DFT results

formula; space group; method; bulk modulus [GPa]; experiment
TiNbCo4; F-43m; MACE-MPA-0 (machine-learned potential); 203; -
Mg₂AuIn; Pmm2; PET-OMat-S (machine-learned potential); 54; -
beta-Sn₃N₄; -; DFT-PBEsol; 115; Sn3N4 (γ, spinel, Fd-3m): bulk modulus = 149 GPa (equation of state)
Sc₄In₃N₇; C2/m; SevenNet-l3i5 (machine-learned potential); 187; -
ordered In₀.₅Al₀.₅As₀.₅Sb₀.₅; Pmm2; DFT-PBEsol; 54; -
Na₂MnNiO₄; I4̄m2; PET-OMat-S (machine-learned potential); 98; -
BaLiTeF; P4/nmm; PET-MAD-S 1.6+D3(BJ) (machine-learned potential); 40; -
TiWO₅; Pmn2₁; MACE-MPA-0 (machine-learned potential); 146; -
Y4PS3; Pm-3m; DFT-PBEsol; 103; -
La₂GeBr₂; R3̄m; r2SCAN+D3(BJ); 25; -
ordered In₀.₅Ga₀.₂₅Al₀.₂₅As; Pmm2; PET-MAD-S 1.6+D3(BJ) (machine-learned potential); 63; -
PtPd2NiSi4; Pm; MACE-MPA-0 (machine-learned potential); 156; -